Crystal & Case & Theory & Remark & Result \\
\hline
Ge(111):H (1 H per top Ge) & etch step (*Ge)3GeH + H2O(g) + H2O(g) → (*Ge)3Ge(OH) + H2(g) + H2O(g) (H2O replacing H, with a second H2O as the proton's relay), 1.25 nm² cell & RPBE//r2SCAN+rVV10 & r2SCAN+rVV10 missed its lab check on barriers & activation barrier (from the adsorbed state) 1.70 eV; transition-state energy (relative to the separated reactants) 1.73 eV; reverse barrier (from the adsorbed products) 1.72 eV; overall barrier (largest rise from any state to a later one, desorption included) 1.73 eV \\
clean NiSi(010) (Pnma setting, b the shortest axis) & HfCl4 adsorbed on a full inhibitor layer of aniline (bound by aniline → C6H6N* + H*; 2.7 per nm²), 1.13 nm² cell & transition-state theory on rev-vdW-DF2//r2SCAN+rVV10 & not checked against measurements; the slab has a lower form; with estimated vibrations & Arrhenius activation energy of molecular desorption (250 °C) 0.92 eV; log10 of the rate constant of molecular desorption in s⁻¹ (150 °C) 7.0; log10 of the rate constant of molecular desorption in s⁻¹ (250 °C) 9.1; log10 of the rate constant of molecular desorption in s⁻¹ (350 °C) 10.6 \\